Calculated properties

Q: What does r2SCAN+rVV10 give for the reaction MoCl4* → MoCl3* + Cl* (further dissociation; following MoCl5 → MoCl4* + Cl*; the grafted Mo is bonded to seven Co of the surface) on clean (0001) surface of Co (0.84 nm² surface cell)?
A: The Bader charge of the reacting Co atom at the transition state is 0.16 e, the Bader charge of the reacting Mo atom at the transition state is 1.25 e and the Bader charge of the reacting Cl atom at the transition state is -0.56 e.